formula, space group, case, functional, remark, magnetic moment per atom [μB per atom]
CrPCl, "P3m1, #156", "2D sheet, 4-layer-thick film", rev-vdW-DF2, -, 0.67
vanadium(III) chloride, "R-3, #148", "2D sheet, 2-layer-thick film", revPBE, -, 0.50
NiAs-type vanadium phosphide(10-10) slab, -, slab thickness = 10.9 Å, LDA, -, 0.00
SbVSe4, "P2/m, #10", -, PBE+D3(BJ), doubtful: the cell's symmetry or starting geometry may have kept it from a lower structure, 0.09